Calculated properties

According to PW91, rhombohedral ZnMnSe2 in R3m (cell parameters taken from CdMnSe2) has a maximum local spin moment of 4.333 Bohr magnetons.